[rev-vdW-DF2] α-quartz SiO2(10-10) with 7.6 vicinal silanols per nm², band of the bend of OH bonded to Si (mixed with the Si-O stretch of OH bonded to Si; the higher in wavenumber of 2 such; one mode per cell) at the reacting site after the step O-H* + HfCl4 → O-HfCl3* + HCl, simulation cell of 1.3 nm² (remark: such values missed their lab check in r2SCAN+rVV10; the product may have lower forms): harmonic vibrational wavenumber ν̃ = 1060 cm^-1